With HSE06 ΔSCF on r2SCAN geometries, we obtain for a Ga atom (with a share of the trapped electrons; neighbours O at 1.90, 1.90 and 1.95 Å; nearest metal In at 2.60 Å; 2.38 Å from the defect) at interstitial H (charge -1; as a hydroxyl; nearest metals Ga at 2.4 Å, In at 2.5 Å, Ga at 2.8 Å, Ga at 2.9 Å and In at 3.0 Å) in amorphous In-Ga-Zn oxide (In:Ga:Zn = 1:2:1) (remark: not checked against measurements; a learned potential made the glass; it may ionize in a larger cell; metals trap two of the electrons, and in HSE06 such forms are almost never as stable as charge +1; includes a lasting rearrangement of the glass; without the cell's charged background, about 0.2 eV higher per unit of positive charge) a Ga 2p binding energy relative to the average for gallium in the defect-free film of -1.01 eV. In the lab, TaSi2 (P6222) shows a work function of 4.71 eV (298 K). With optB88-vdW//rev-vdW-DF2, we obtain for the (10-10) facet of TaSi<sub>2</sub> (space group P6<sub>4</sub>22) (outer planes as cut: Ta/Si2/Si/Ta2 at depths of 0.0/0.7/1.3/2.1 Å) (remark: not checked against measurements) a work function of 4.12 eV. Calculations on lutetium-doped ZrO<sub>2</sub> in the polar Pca2_1 phase, Lu on 12.5% of cation sites with compensating V_O on 3.12% of O sites (zero pressure, single Zr<sub>28</sub>Lu<sub>4</sub>O<sub>62</sub> SQS realization, uniform (no nucleation or domain walls) switching through the tetragonal phase) with HSE06 on r2SCAN+rVV10 geometries yield a theoretical bandgap (at the transition state) of 5.22 eV. Calculations on a Ga atom (neighbours O at 1.82, 1.84 and 1.88 Å; nearest metal Ga at 2.85 Å; 1.9 Å from the defect) with the most spin in its sphere at an O vacancy (charge +1; the missing O was bonded to 3 Ga; nearest metals Ga at 1.7 Å, Ga at 1.9 Å, Ga at 2.2 Å, Ga at 3.4 Å and Ga at 3.5 Å) in amorphous 1:3:2 indium-gallium-zinc oxide with r²SCAN (remark: a learned potential made the glass; this form is never the stable one in HSE06) yield a s-projected atomic spin population (PAW sphere) of 0.077 electrons, a l = 1 projected spin population in the atom's PAW augmentation sphere of 0.100 electrons and a d spin density integrated over the atom's PAW sphere of 0.008 electrons. Calculations on a cluster of 5 Al atoms on a MoS<sub>2</sub> monolayer (putative global minimum, unreacted with the surface) with rev-vdW-DF2 (remark: the same calculation in r2SCAN+rVV10 missed its lab check; a larger cell may hold a lower, longer shape) yield an E<sub>b</sub> = [n E<sub>adatom</sub>/slab − E<sub>cluster</sub>/slab − (n − 1) E<sub>slab</sub>]/n of 0.58 eV, a reaction energy for cluster(N) → cluster(N−1) + isolated adatom, all adsorbed of 0.65 eV, a formation energy per atom relative to the bulk metal of 1.24 eV, a per-atom atomisation energy of the adsorbed cluster into gas-phase atoms, leaving the clean slab of 2.10 eV and an energy to split into supported clusters of 3 and 2 atoms of 1.64 eV. With CCSD(T)//ωB97X-D3(BJ), we obtain for RhCl(PF3)2 + Al(CH3)3 → Rh(CH3)(PF3)2 + Al(CH3)2Cl (gas-phase ligand exchange) (remark: not checked against measurements) a Δ<sub>r</sub>H(298 K) of -40.6 kJ mol⁻¹. Calculations on initially bare CoSi2(111), ending in a Si-Co-Si trilayer, after adsorbing 8.2 F per nm² (1.10 nm² surface cell) with r2SCAN+rVV10 yield a broken backbonds per supercell of 0.0. With transition-state theory on ωB97M-V//r2SCAN+rVV10, we obtain for the reaction [CHO2]* + HfCl4 → Cl* + [CHO2]HfCl3 at a full inhibitor layer of HCOOH (bound by HCOOH + NH2* → CHO2* + NH3; 4.3 per nm²) on non-crystalline Si<sub>3</sub>N<sub>4</sub> with 4.3 surface NH<sub>2</sub> and 4.3 surface NH per square nanometer (surface cell area 1.16 nm², p = 10 Pa) (remark: not checked against measurements; its edge-sharing tetrahedra may be unusually reactive; one patch of a glass that a learned potential made; the slab has a lower form; with estimated vibrations) a base-10 logarithm of the per-site net rate in s⁻¹ at 150 °C, assuming no competing reactions of -14.1, a base-10 logarithm of the per-site net rate in s⁻¹ at 250 °C, assuming no competing reactions of -9.2 and a base-10 logarithm of the per-site net rate in s⁻¹ at 350 °C, assuming no competing reactions of -5.8. With r²SCAN, we obtain for interstitial Pt in α-quartz SiO2 (space group P3221) (in its lowest form at each charge) (remark: not checked against measurements) a (2+/+) CTL above the VBM of 1.05 eV, a pressure coefficient of ε(+2/+1) − E<sub>V</sub> of 22 meV/GPa and a d(E<sub>C</sub> − E<sub>T</sub>)/dp, +2/+1 level of 71 meV/GPa. With RPBE ΔSCF on r2SCAN+rVV10 geometries, we obtain for a Cl atom (in Cl4Ta; bonded to Ta, and to Ir of the surface; one of 3 alike) of the adsorbed product of the step TaCl5 → TaCl4* + Cl* on bare Ir(111) surface (adsorbate coverage of 0.98 per nm²) (remark: not checked against measurements; the product may have lower forms) a Cl 2p3/2 core-electron binding energy (CEBE) shift, with the work function of the surface without adsorbate added, vs. the mean CEBE of the inequivalent Cl atoms attached to Ta in an isolated TaCl<sub>5</sub> molecule of -1.79 eV. With ωB97M-V//r2SCAN+rVV10, we obtain for the reaction N-H* + MoO2Br2 → N-MoO2Br* + HBr on (3 NH<sub>2</sub> + 1 NH<sub>3</sub>) per 4 top Al atoms on AlN(0001) (1.00 nm² supercell) (remark: not checked against measurements; the adsorbed by-product has given its proton to another atom; the polar slab has an unscreened field) a reaction energy before product desorption, relative to the separated reactants of -0.38 eV and an energy cost of desorbing the volatile by-product of 0.60 eV. Calculations on the reaction HF* + O* → OH* + F* on Al-terminated θ-CuAl2(001) with harmonic transition-state theory on RPBE//rev-vdW-DF2 yield a base-10 logarithm of the per-site reverse rate constant in s⁻¹ at 300 °C and unit coverages of 0.9.